Computed values

Within HSE06 hybrid DFT, a (0 0 1)-oriented ordered Ba0.5Sr0.5 surface in Fd-3m (9.6 Å film) (remark: doubtful: it includes the strain energy of another functional's geometry) is found to have a γ_surf of 0.31 J m⁻². Tl2TiCl2Br4 in C2/m was studied in DFT (PBEsol), where its theoretical direct gap E_g,dir equals 1.507 eV. Within DFT (PBEsol), LaNiGe2 in Pnma is found to have a formation energy per atom of -0.79 eV per atom. The (110) surface of chalcopyrite CuGaTe2 in I-42d (6.4 Å film) was studied in DFT (PBEsol), where its γ_surf equals 0.38 J m⁻².